Relaxed structures from a DFT study of these cases:
- trimethylgallium adsorbed on a full inhibitor layer of aniline (bound by aniline → C6H6N* + ½ H2; 4.5 per nm²) on bare TiN(100)
- the reaction GaMe3 → C3H8Ga* + H* (by C-H scission, on the surface's metal atoms; GaMe3 = trimethylgallium) at a full inhibitor layer of aniline (bound by aniline → C6H6N* + ½ H2; 4.5 per nm²) on bare TiN(100)
- the reaction GaMe3 → GaMe2* + Me* (GaMe3 = trimethylgallium) at a full inhibitor layer of aniline (bound by aniline → C6H6N* + ½ H2; 4.5 per nm²) on bare TiN(100)
- the reaction [C6H6N]* + GaMe3 → Me* + [C6H6N]GaMe2 (GaMe3 = trimethylgallium) at a full inhibitor layer of aniline (bound by aniline → C6H6N* + ½ H2; 4.5 per nm²) on bare TiN(100)
- trimethylgallium adsorbed on a full inhibitor layer of aniline (bound by aniline → C6H6N* + ½ H2; 4.5 per nm²), less one molecule per cell, on bare TiN(100)
- the reaction GaMe3 → GaMe2* + Me* (GaMe3 = trimethylgallium) at a full inhibitor layer of aniline (bound by aniline → C6H6N* + ½ H2; 4.5 per nm²), less one molecule per cell, on bare TiN(100)
- the reaction [C6H6N]* + GaMe3 → Me* + [C6H6N]GaMe2 (GaMe3 = trimethylgallium) at a full inhibitor layer of aniline (bound by aniline → C6H6N* + ½ H2; 4.5 per nm²), less one molecule per cell, on bare TiN(100)

They can include metastable forms and reference structures, such as a clean host or a free molecule. Learned potentials proposed many of the starting structures, and made any amorphous part.

A slab (C51GaH57N88Ti80), relaxed in r2SCAN+rVV10 with the first 80 atoms held:
277
Lattice="13.3585 0 0 0 13.3585 0 0 0 30" pbc="T T F"
N 0 0 6
N 6.679 0 6
Ti 4.676 0.668 6
Ti 11.355 0.668 6
N 2.672 1.336 6
N 9.351 1.336 6
Ti 0.668 2.004 6
Ti 7.347 2.004 6
N 5.343 2.672 6
N 12.023 2.672 6
Ti 3.34 3.34 6
Ti 10.019 3.34 6
N 1.336 4.008 6
N 8.015 4.008 6
Ti 6.011 4.676 6
Ti 12.691 4.676 6
N 4.008 5.343 6
N 10.687 5.343 6
Ti 2.004 6.011 6
Ti 8.683 6.011 6
N 0 6.679 6
N 6.679 6.679 6
Ti 4.676 7.347 6
Ti 11.355 7.347 6
N 2.672 8.015 6
N 9.351 8.015 6
Ti 0.668 8.683 6
Ti 7.347 8.683 6
N 5.343 9.351 6
N 12.023 9.351 6
Ti 3.34 10.019 6
Ti 10.019 10.019 6
N 1.336 10.687 6
N 8.015 10.687 6
Ti 6.011 11.355 6
Ti 12.691 11.355 6
N 4.008 12.023 6
N 10.687 12.023 6
Ti 2.004 12.691 6
Ti 8.683 12.691 6
Ti 0 0 8.112
Ti 6.679 0 8.112
N 4.676 0.668 8.112
N 11.355 0.668 8.112
Ti 2.672 1.336 8.112
Ti 9.351 1.336 8.112
N 0.668 2.004 8.112
N 7.347 2.004 8.112
Ti 5.343 2.672 8.112
Ti 12.023 2.672 8.112
N 3.34 3.34 8.112
N 10.019 3.34 8.112
Ti 1.336 4.008 8.112
Ti 8.015 4.008 8.112
N 6.011 4.676 8.112
N 12.691 4.676 8.112
Ti 4.008 5.343 8.112
Ti 10.687 5.343 8.112
N 2.004 6.011 8.112
N 8.683 6.011 8.112
Ti 0 6.679 8.112
Ti 6.679 6.679 8.112
N 4.676 7.347 8.112
N 11.355 7.347 8.112
Ti 2.672 8.015 8.112
Ti 9.351 8.015 8.112
N 0.668 8.683 8.112
N 7.347 8.683 8.112
Ti 5.343 9.351 8.112
Ti 12.023 9.351 8.112
N 3.34 10.019 8.112
N 10.019 10.019 8.112
Ti 1.336 10.687 8.112
Ti 8.015 10.687 8.112
N 6.011 11.355 8.112
N 12.691 11.355 8.112
Ti 4.008 12.023 8.112
Ti 10.687 12.023 8.112
N 2.004 12.691 8.112
N 8.683 12.691 8.112
Ti 4.7 0.65 10.224
Ti 11.379 0.65 10.221
N 2.679 1.329 10.238
N 9.357 1.329 10.237
Ti 0.67 2.003 10.231
Ti 7.349 2.003 10.231
N 5.338 2.678 10.242
N 12.017 2.679 10.242
Ti 3.312 3.355 10.222
Ti 9.991 3.355 10.221
Ti 6.056 4.687 10.23
Ti 12.735 4.688 10.229
N 4.007 5.343 10.249
N 10.687 5.343 10.248
Ti 1.961 6.003 10.221
Ti 8.64 6.004 10.221
Ti 4.699 7.33 10.222
Ti 11.378 7.33 10.222
N 2.678 8.008 10.238
N 9.357 8.008 10.237
Ti 0.67 8.682 10.23
Ti 7.349 8.682 10.23
N 5.337 9.357 10.242
N 12.017 9.358 10.242
Ti 3.311 10.035 10.223
Ti 9.99 10.034 10.222
Ti 6.055 11.366 10.231
Ti 12.735 11.367 10.231
N 4.008 12.022 10.25
N 10.687 12.022 10.248
Ti 1.961 12.683 10.222
Ti 8.64 12.682 10.222
N 6.677 0.006 10.26
N 13.356 0.007 10.258
N 1.338 4.001 10.254
N 8.018 4.001 10.254
N 6.677 6.686 10.258
N 13.356 6.687 10.258
N 1.338 10.681 10.255
N 8.017 10.68 10.255
Ti 2.664 1.343 12.224
Ti 9.343 1.342 12.223
Ti 5.353 2.661 12.224
Ti 12.031 2.663 12.223
Ti 4.001 5.344 12.239
Ti 10.682 5.346 12.238
Ti 2.663 8.02 12.225
Ti 9.34 8.019 12.225
Ti 5.351 9.342 12.224
Ti 12.03 9.342 12.223
Ti 4.002 12.025 12.24
Ti 10.68 12.025 12.238
N 4.649 0.668 12.334
N 11.324 0.669 12.325
N 0.67 2.007 12.335
N 7.351 2.007 12.332
N 3.362 3.33 12.336
N 10.041 3.331 12.334
N 6.006 4.679 12.338
N 12.684 4.68 12.34
N 2.015 6.016 12.325
N 8.694 6.016 12.325
N 4.646 7.347 12.329
N 11.325 7.348 12.328
N 0.671 8.685 12.332
N 7.348 8.683 12.334
N 3.36 10.011 12.338
N 10.04 10.011 12.333
N 6.004 11.356 12.348
N 12.685 11.358 12.342
N 2.015 12.696 12.327
N 8.695 12.694 12.328
Ti 1.368 4.005 12.534
Ti 8.051 4.003 12.537
Ti 6.649 6.67 12.528
Ti 13.33 6.672 12.522
Ti 1.37 10.682 12.54
Ti 8.048 10.679 12.536
Ti 6.655 13.342 12.518
Ti 13.328 13.348 12.526
H 2.764 1.731 14.437
H 9.517 1.74 14.442
H 2.9 8.467 14.443
H 9.596 8.453 14.387
N 6.617 0.17 14.497
N 13.244 0.171 14.491
N 8.125 4.05 14.496
N 1.436 4.069 14.494
N 6.581 6.838 14.497
N 13.274 6.861 14.491
N 1.429 10.723 14.503
N 8.116 10.704 14.5
H 5.144 4.574 14.569
H 11.853 4.588 14.603
H 11.839 11.246 14.612
H 5.246 11.239 14.702
H 0.435 0.98 14.777
H 7.17 0.985 14.758
H 7.748 4.942 14.812
H 1.079 4.97 14.807
H 7.143 7.635 14.793
H 0.468 7.669 14.774
H 1.023 11.602 14.822
H 7.732 11.586 14.837
C 2.392 2.031 15.415
C 9.135 2.034 15.419
C 2.5 8.737 15.419
C 9.181 8.691 15.365
C 5.206 5.099 15.518
C 11.912 5.13 15.542
C 8.461 9.889 15.545
C 11.877 11.803 15.544
C 1.736 3.268 15.562
C 8.451 3.257 15.564
C 5.942 6.298 15.592
C 12.64 6.336 15.595
C 1.772 9.934 15.569
C 5.23 11.855 15.596
C 12.592 13.017 15.591
C 5.939 13.076 15.6
H 10.05 6.942 16.238
H 3.161 0.261 16.328
H 9.948 0.285 16.344
H 3.381 7.018 16.341
C 9.51 7.861 16.427
C 2.672 1.212 16.496
C 9.435 1.226 16.505
C 2.831 7.937 16.504
H 4.156 3.57 16.58
H 10.867 3.619 16.634
H 10.839 10.292 16.642
C 4.673 4.517 16.659
C 11.379 4.57 16.695
H 4.106 10.433 16.727
C 11.336 11.251 16.697
C 4.611 11.389 16.744
C 12.678 0.317 16.834
C 5.97 0.454 16.803
H 6.499 1.4 16.826
C 12.759 6.973 16.847
H 13.192 1.269 16.887
C 8.121 3.647 16.881
C 1.413 3.661 16.88
C 6.064 6.909 16.857
H 6.605 7.846 16.935
H 13.292 7.915 16.905
C 8.128 10.232 16.874
C 1.421 10.303 16.887
H 0.931 4.62 17.036
H 7.613 4.594 17.034
H 0.876 11.229 17.043
H 7.592 11.159 17.052
C 9.168 8.22 17.724
C 2.336 1.616 17.783
C 9.094 1.628 17.79
C 2.474 8.321 17.791
C 5.315 0 17.933
C 4.822 5.123 17.902
C 11.525 5.201 17.925
C 8.491 9.42 17.935
C 11.454 11.901 17.921
C 4.624 12.145 17.917
C 8.444 2.849 17.965
C 1.714 2.851 17.961
C 5.517 6.327 17.988
C 12.214 6.41 17.987
C 1.774 9.514 17.968
C 12.125 13.12 17.975
H 2.553 0.976 18.629
H 9.331 0.997 18.637
H 9.431 7.576 18.553
H 2.741 7.7 18.636
H 5.323 0.614 18.827
H 4.403 4.658 18.786
H 11.107 4.752 18.818
H 11.025 11.461 18.813
H 4.031 11.823 18.766
H 12.215 0.295 18.916
H 5.63 6.828 18.943
H 12.329 6.927 18.934
H 5.765 9.304 18.882
H 8.231 9.725 18.941
H 1.45 3.187 18.958
H 8.175 3.183 18.961
H 1.492 9.835 18.966
H 8.116 12.146 19.09
C 5.593 9.521 19.937
C 7.753 12.209 20.116
H 4.558 9.268 20.173
Ga 5.965 11.413 20.336
H 7.74 13.261 20.407
H 6.247 8.865 20.52
H 8.477 11.691 20.753
H 4.674 0.14 21.191
H 3.61 12.079 21.198
C 4.631 12.424 21.377
H 4.836 12.278 22.443

A slab (C51GaH57N88Ti80), relaxed in r2SCAN+rVV10 with the first 80 atoms held:
277
Lattice="13.3585 0 0 0 13.3585 0 0 0 30" pbc="T T F"
N 0 0 6
N 6.679 0 6
Ti 4.676 0.668 6
Ti 11.355 0.668 6
N 2.672 1.336 6
N 9.351 1.336 6
Ti 0.668 2.004 6
Ti 7.347 2.004 6
N 5.343 2.672 6
N 12.023 2.672 6
Ti 3.34 3.34 6
Ti 10.019 3.34 6
N 1.336 4.008 6
N 8.015 4.008 6
Ti 6.011 4.676 6
Ti 12.691 4.676 6
N 4.008 5.343 6
N 10.687 5.343 6
Ti 2.004 6.011 6
Ti 8.683 6.011 6
N 0 6.679 6
N 6.679 6.679 6
Ti 4.676 7.347 6
Ti 11.355 7.347 6
N 2.672 8.015 6
N 9.351 8.015 6
Ti 0.668 8.683 6
Ti 7.347 8.683 6
N 5.343 9.351 6
N 12.023 9.351 6
Ti 3.34 10.019 6
Ti 10.019 10.019 6
N 1.336 10.687 6
N 8.015 10.687 6
Ti 6.011 11.355 6
Ti 12.691 11.355 6
N 4.008 12.023 6
N 10.687 12.023 6
Ti 2.004 12.691 6
Ti 8.683 12.691 6
Ti 0 0 8.112
Ti 6.679 0 8.112
N 4.676 0.668 8.112
N 11.355 0.668 8.112
Ti 2.672 1.336 8.112
Ti 9.351 1.336 8.112
N 0.668 2.004 8.112
N 7.347 2.004 8.112
Ti 5.343 2.672 8.112
Ti 12.023 2.672 8.112
N 3.34 3.34 8.112
N 10.019 3.34 8.112
Ti 1.336 4.008 8.112
Ti 8.015 4.008 8.112
N 6.011 4.676 8.112
N 12.691 4.676 8.112
Ti 4.008 5.343 8.112
Ti 10.687 5.343 8.112
N 2.004 6.011 8.112
N 8.683 6.011 8.112
Ti 0 6.679 8.112
Ti 6.679 6.679 8.112
N 4.676 7.347 8.112
N 11.355 7.347 8.112
Ti 2.672 8.015 8.112
Ti 9.351 8.015 8.112
N 0.668 8.683 8.112
N 7.347 8.683 8.112
Ti 5.343 9.351 8.112
Ti 12.023 9.351 8.112
N 3.34 10.019 8.112
N 10.019 10.019 8.112
Ti 1.336 10.687 8.112
Ti 8.015 10.687 8.112
N 6.011 11.355 8.112
N 12.691 11.355 8.112
Ti 4.008 12.023 8.112
Ti 10.687 12.023 8.112
N 2.004 12.691 8.112
N 8.683 12.691 8.112
Ti 4.701 0.651 10.225
Ti 11.38 0.651 10.222
N 2.679 1.329 10.238
N 9.358 1.329 10.237
Ti 0.671 2.003 10.233
Ti 7.35 2.003 10.233
N 5.338 2.678 10.242
N 12.017 2.679 10.242
Ti 3.312 3.354 10.224
Ti 9.99 3.355 10.223
Ti 6.056 4.687 10.23
Ti 12.736 4.687 10.23
N 4.008 5.343 10.249
N 10.687 5.343 10.249
Ti 1.961 6.004 10.222
Ti 8.64 6.005 10.223
Ti 4.701 7.33 10.223
Ti 11.379 7.331 10.223
N 2.678 8.009 10.238
N 9.357 8.008 10.237
Ti 0.67 8.682 10.232
Ti 7.349 8.681 10.233
N 5.337 9.357 10.242
N 12.017 9.358 10.242
Ti 3.31 10.035 10.224
Ti 9.989 10.033 10.224
Ti 6.056 11.365 10.232
Ti 12.736 11.366 10.231
N 10.687 12.022 10.249
Ti 1.961 12.684 10.223
Ti 8.64 12.683 10.223
N 6.677 0.006 10.261
N 13.357 0.007 10.26
N 1.338 4.001 10.255
N 8.018 4.001 10.255
N 6.677 6.685 10.26
N 13.356 6.686 10.259
N 1.338 10.681 10.256
N 8.017 10.68 10.256
N 4.008 12.023 10.251
Ti 2.663 1.343 12.225
Ti 9.343 1.342 12.224
Ti 5.355 2.661 12.224
Ti 12.032 2.663 12.224
Ti 4.002 5.345 12.239
Ti 10.682 5.346 12.238
Ti 2.664 8.021 12.225
Ti 9.34 8.02 12.226
Ti 5.353 9.342 12.225
Ti 12.032 9.343 12.224
Ti 4.002 12.025 12.241
Ti 10.681 12.025 12.239
N 4.649 0.668 12.333
N 11.325 0.67 12.325
N 0.671 2.008 12.333
N 7.351 2.006 12.33
N 3.362 3.331 12.334
N 10.041 3.331 12.334
N 6.005 4.679 12.338
N 12.684 4.68 12.339
N 2.016 6.017 12.322
N 8.694 6.016 12.324
N 4.645 7.348 12.327
N 11.325 7.349 12.327
N 0.672 8.686 12.33
N 7.349 8.684 12.331
N 3.36 10.011 12.337
N 10.041 10.011 12.332
N 6.004 11.356 12.346
N 12.685 11.358 12.341
N 2.015 12.696 12.326
N 8.696 12.694 12.326
Ti 1.369 4.006 12.531
Ti 8.05 4.004 12.534
Ti 6.648 6.668 12.523
Ti 13.33 6.671 12.517
Ti 1.37 10.682 12.537
Ti 8.049 10.681 12.531
Ti 6.654 13.342 12.515
Ti 13.328 13.347 12.521
H 9.529 1.749 14.437
H 2.809 1.753 14.433
H 2.886 8.454 14.448
H 9.607 8.458 14.389
N 6.618 0.168 14.495
N 13.248 0.169 14.488
N 8.118 4.045 14.496
N 1.437 4.066 14.493
N 6.58 6.842 14.493
N 13.273 6.861 14.487
N 1.426 10.719 14.502
N 8.118 10.704 14.496
H 5.127 4.586 14.579
H 11.836 4.596 14.601
H 11.825 11.253 14.604
H 5.238 11.239 14.685
H 0.445 0.974 14.776
H 7.174 0.979 14.76
H 7.731 4.933 14.815
H 1.067 4.961 14.809
H 7.147 7.636 14.786
H 0.47 7.667 14.77
H 1.018 11.597 14.82
H 7.73 11.584 14.834
C 2.416 2.036 15.408
C 9.142 2.034 15.414
C 2.493 8.732 15.425
C 9.186 8.692 15.365
C 5.199 5.114 15.526
C 11.906 5.136 15.54
C 8.462 9.889 15.542
C 11.874 11.805 15.538
C 1.742 3.263 15.559
C 8.449 3.252 15.562
C 5.942 6.309 15.592
C 12.642 6.336 15.592
C 1.77 9.933 15.57
C 5.23 11.846 15.586
C 12.597 13.013 15.588
C 5.945 13.065 15.598
H 10.065 6.951 16.243
H 3.209 0.275 16.32
H 9.973 0.292 16.335
H 3.373 7.017 16.353
C 9.518 7.866 16.429
C 2.703 1.217 16.489
C 9.452 1.227 16.499
C 2.828 7.939 16.513
H 4.146 3.594 16.599
H 10.854 3.63 16.634
H 10.829 10.297 16.634
C 4.668 4.539 16.673
C 11.373 4.577 16.694
H 4.105 10.419 16.708
C 11.334 11.252 16.692
C 4.612 11.374 16.732
C 12.697 0.304 16.835
C 5.989 0.426 16.81
H 6.524 1.369 16.839
C 12.771 6.969 16.845
H 13.223 1.25 16.89
C 1.407 3.646 16.877
C 8.116 3.636 16.881
C 6.073 6.924 16.854
H 6.619 7.858 16.925
H 13.314 7.905 16.904
C 8.125 10.231 16.87
C 1.425 10.31 16.888
H 0.913 4.598 17.034
H 7.602 4.579 17.035
H 0.885 11.239 17.04
H 7.586 11.157 17.045
C 9.173 8.226 17.725
C 2.354 1.609 17.776
C 9.113 1.627 17.786
C 2.478 8.332 17.8
C 4.829 5.147 17.913
C 11.528 5.204 17.926
C 8.489 9.422 17.933
C 11.464 11.893 17.919
C 4.634 12.118 17.912
C 5.333 13.325 17.938
C 1.715 2.836 17.956
C 8.451 2.841 17.963
C 5.531 6.348 17.991
C 12.228 6.407 17.987
C 1.783 9.528 17.973
C 12.146 13.106 17.977
H 2.577 0.969 18.62
H 9.361 0.998 18.631
H 9.44 7.585 18.556
H 2.749 7.715 18.647
H 5.345 0.575 18.836
H 4.412 4.687 18.801
H 11.11 4.757 18.819
H 11.036 11.451 18.811
H 4.047 11.787 18.763
H 12.247 0.273 18.92
H 5.655 6.85 18.943
H 12.352 6.921 18.935
H 5.714 9.335 18.919
H 8.226 9.727 18.938
H 1.442 3.165 18.952
H 8.183 3.172 18.96
H 1.507 9.857 18.97
H 8.155 12.192 19.051
C 5.621 9.562 19.982
C 7.837 12.201 20.094
H 4.604 9.316 20.294
Ga 6.029 11.456 20.331
H 6.312 8.907 20.521
H 7.878 13.232 20.451
H 8.565 11.615 20.663
H 4.812 0.23 21.178
H 3.692 12.212 21.176
C 4.725 12.516 21.361
H 4.92 12.359 22.427

A slab (C51GaH57N88Ti80), relaxed in r2SCAN+rVV10 with the first 80 atoms held:
277
Lattice="13.3585 0 0 0 13.3585 0 0 0 30" pbc="T T F"
N 0 0 6
N 6.679 0 6
Ti 4.676 0.668 6
Ti 11.355 0.668 6
N 2.672 1.336 6
N 9.351 1.336 6
Ti 0.668 2.004 6
Ti 7.347 2.004 6
N 5.343 2.672 6
N 12.023 2.672 6
Ti 3.34 3.34 6
Ti 10.019 3.34 6
N 1.336 4.008 6
N 8.015 4.008 6
Ti 6.011 4.676 6
Ti 12.691 4.676 6
N 4.008 5.343 6
N 10.687 5.343 6
Ti 2.004 6.011 6
Ti 8.683 6.011 6
N 0 6.679 6
N 6.679 6.679 6
Ti 4.676 7.347 6
Ti 11.355 7.347 6
N 2.672 8.015 6
N 9.351 8.015 6
Ti 0.668 8.683 6
Ti 7.347 8.683 6
N 5.343 9.351 6
N 12.023 9.351 6
Ti 3.34 10.019 6
Ti 10.019 10.019 6
N 1.336 10.687 6
N 8.015 10.687 6
Ti 6.011 11.355 6
Ti 12.691 11.355 6
N 4.008 12.023 6
N 10.687 12.023 6
Ti 2.004 12.691 6
Ti 8.683 12.691 6
Ti 0 0 8.112
Ti 6.679 0 8.112
N 4.676 0.668 8.112
N 11.355 0.668 8.112
Ti 2.672 1.336 8.112
Ti 9.351 1.336 8.112
N 0.668 2.004 8.112
N 7.347 2.004 8.112
Ti 5.343 2.672 8.112
Ti 12.023 2.672 8.112
N 3.34 3.34 8.112
N 10.019 3.34 8.112
Ti 1.336 4.008 8.112
Ti 8.015 4.008 8.112
N 6.011 4.676 8.112
N 12.691 4.676 8.112
Ti 4.008 5.343 8.112
Ti 10.687 5.343 8.112
N 2.004 6.011 8.112
N 8.683 6.011 8.112
Ti 0 6.679 8.112
Ti 6.679 6.679 8.112
N 4.676 7.347 8.112
N 11.355 7.347 8.112
Ti 2.672 8.015 8.112
Ti 9.351 8.015 8.112
N 0.668 8.683 8.112
N 7.347 8.683 8.112
Ti 5.343 9.351 8.112
Ti 12.023 9.351 8.112
N 3.34 10.019 8.112
N 10.019 10.019 8.112
Ti 1.336 10.687 8.112
Ti 8.015 10.687 8.112
N 6.011 11.355 8.112
N 12.691 11.355 8.112
Ti 4.008 12.023 8.112
Ti 10.687 12.023 8.112
N 2.004 12.691 8.112
N 8.683 12.691 8.112
Ti 4.69 0.661 10.22
Ti 11.382 0.653 10.217
N 2.674 1.33 10.245
N 9.357 1.33 10.228
Ti 7.35 2.018 10.227
N 5.337 2.68 10.246
N 12.02 2.679 10.231
Ti 3.307 3.34 10.231
Ti 9.985 3.347 10.214
Ti 6.049 4.683 10.236
Ti 12.73 4.689 10.217
N 4.008 5.349 10.248
N 10.683 5.345 10.236
Ti 1.961 5.999 10.226
Ti 8.635 6.008 10.219
Ti 11.386 7.335 10.208
Ti 4.718 7.369 10.228
N 2.683 8.008 10.232
N 9.347 8.011 10.24
Ti 0.672 8.684 10.221
Ti 7.311 8.682 10.248
N 12.019 9.36 10.237
Ti 3.347 10.032 10.237
Ti 9.998 10.029 10.236
N 8.016 10.678 10.242
Ti 6.027 11.32 10.241
Ti 12.733 11.367 10.229
N 4.007 12.028 10.249
N 10.69 12.02 10.239
Ti 1.97 12.69 10.238
Ti 8.657 12.692 10.226
N 6.678 13.356 10.243
N 0.002 0.006 10.263
Ti 0.681 2.004 10.252
N 1.333 4.004 10.261
N 8.014 4.007 10.26
N -0.001 6.686 10.257
N 6.676 6.681 10.27
N 5.338 9.355 10.269
N 1.346 10.681 10.261
N 4.665 0.683 12.246
Ti 9.347 1.336 12.247
Ti 12.039 2.668 12.205
Ti 4.007 5.327 12.215
Ti 10.682 5.353 12.219
Ti 2.674 8.009 12.21
Ti 9.356 8.019 12.214
Ti 12.018 9.354 12.225
Ti 10.674 12.026 12.227
N 11.342 0.671 12.309
Ti 2.653 1.371 12.294
N 7.353 2.001 12.302
Ti 5.348 2.644 12.267
N 3.339 3.356 12.316
N 10.046 3.35 12.289
N 12.663 4.686 12.33
N 2.016 6.027 12.347
N 8.704 6.011 12.321
N 11.314 7.351 12.305
N 0.673 8.675 12.295
N 3.351 10.013 12.313
N 6.006 11.36 12.326
Ti 4.014 12.062 12.268
N 2.002 12.679 12.314
N 8.705 12.695 12.341
N 0.657 2.016 12.377
N 6 4.67 12.376
N 4.663 7.341 12.35
N 7.349 8.676 12.363
N 10.036 10.012 12.379
Ti 8.055 10.683 12.364
N 12.691 11.347 12.361
Ti 6.718 13.335 12.374
Ti 1.314 4.042 12.533
Ti 8.053 3.992 12.506
Ti 6.655 6.653 12.542
Ti 13.296 6.707 12.525
Ti 1.365 10.648 12.527
Ti 13.33 13.312 12.533
Ti 5.347 9.374 12.581
H 10.193 2.054 14.065
H 2.558 7.981 14.387
N 13.285 0.044 14.524
N 6.767 0.087 14.493
N 8.185 3.773 14.492
N 1.352 4.263 14.509
H 11.041 5.232 14.54
N 6.798 6.673 14.538
N 13.097 7.014 14.474
H 6.824 10.328 14.493
N 1.443 10.479 14.496
N 7.781 10.824 14.514
H 4.23 9.908 14.633
H 7.453 0.811 14.687
H 1.989 5.029 14.715
H 9.331 8.64 14.736
H 7.492 11.817 14.659
C 5.521 0.524 14.805
H 0.313 0.955 14.75
H 12.456 2.819 14.78
H 7.549 7.325 14.756
H 0.449 7.673 14.784
H 5.149 8.401 14.794
C 5.243 9.497 14.763
H 11.839 11.165 14.801
C 2.846 1.378 14.949
C 9.546 1.802 14.899
C 5.213 1.902 14.949
H 0.958 11.289 14.873
H 4.714 11.892 14.915
C 4.459 12.945 14.872
C 3.151 0.012 14.976
C 3.893 2.301 14.999
H 6.016 2.63 15.013
H 7.62 4.439 15.008
H 4.613 5.18 14.954
H 1.844 1.745 15.102
H 3.634 3.347 15.062
H 2.357 12.644 15.063
H 10.662 0.042 15.349
C 8.584 2.753 15.305
C 2.373 8.392 15.376
C 11.273 5.734 15.479
C 1.825 9.676 15.54
C 12.333 6.655 15.552
C 9.903 0.725 15.701
C 12.956 3.073 15.713
C 0.763 3.858 15.681
C 6.441 6.033 15.699
C 9.097 9.127 15.681
C 8.39 10.323 15.685
C 12.188 11.597 15.736
C 12.972 12.766 15.703
C 5.269 5.267 15.819
H 3.182 6.634 16.266
H 9.829 4.561 16.524
C 2.724 7.596 16.452
C 8.034 2.566 16.596
C 10.61 5.303 16.618
Ga 5.429 9.891 16.715
C 7.281 6.086 16.834
H 8.208 6.633 16.757
C 12.632 7.177 16.834
H 10.081 7.641 16.838
H 0.733 0.766 16.947
H 11.467 2.117 16.905
C 12.383 2.69 16.915
C 1.312 4.23 16.924
H 2.175 4.884 16.932
H 0.056 7.92 16.922
C 9.533 8.566 16.867
C 1.694 10.121 16.874
H 11.293 10.078 16.921
C 8.165 10.964 16.909
C 11.87 10.988 16.936
H 7.643 11.911 16.907
C 0.084 13.259 16.939
C 9.354 0.567 16.962
H 7.291 3.267 16.952
C 4.941 4.644 17.018
H 1.318 11.119 17.049
H 4.042 4.045 17.084
H 5.532 12.5 17.184
C 8.42 1.509 17.4
H 3.946 11.832 17.539
C 5.019 11.628 17.586
H 9.669 13.106 17.593
H 5.26 7.551 17.83
C 2.541 8.039 17.754
C 10.974 5.771 17.875
C 2.036 9.321 17.95
C 6.941 5.48 18.026
C 11.991 6.718 17.968
C 12.963 3.038 18.128
C 0.753 3.82 18.121
C 5.756 4.759 18.138
C 5.693 8.513 18.087
C 9.287 9.192 18.084
C 8.621 10.408 18.098
C 13.075 12.67 18.139
C 12.281 11.529 18.151
H 6.752 8.365 18.297
H 7.974 1.412 18.384
H 2.82 7.411 18.591
H 5.295 11.51 18.638
H 10.478 5.394 18.762
H 7.611 5.572 18.874
H 12.288 7.111 18.935
H 9.637 8.736 19.004
H 5.213 8.885 18.997
H 1.907 9.711 18.954
H 8.43 10.921 19.034
H 12.507 2.726 19.059
H 1.208 4.134 19.053
H 5.481 4.274 19.066
H 12.004 11.05 19.082
H 0.078 13.099 19.067
